First-principles data

AM05 run on rhombohedral VCo₂Si₃ (space group #160), Fe(Co) center (next to 5 Si and 3 V), site fraction 1/8 finished: DOS near EF (about ±0.4 eV) = 0.581 states/eV per atom